r2SCAN+rVV10 run on Si(110) with H termination away from the reaction site, reaction AsH2C(CH3)3(g) → AsHC(CH3)3* + H* (dissociative adsorption) at two bonded surface atoms (bare Si and bare Si), A = 1.25 nm² per surface cell finished: length of the new As-Si bond in the product = 2.40 Å, length of the new H-Si bond in the product = 1.50 Å
r2SCAN+rVV10 run on clean Si0.5Ge0.5(100)-p(2×2) with buckled dimers, reaction AsH3 → AsH2* + H*, A = 1.22 nm² per cell (remark: one random arrangement of the alloy) finished: length of the new As-Si bond in the product = 2.39 Å, length of the new H-Ge bond in the product = 1.53 Å